Calculated properties

The (202̄1) surface plane of nickeline (NiAs) (NM calculation) was studied in DFT-PBE, where its E_surf equals 0.78 J/m2.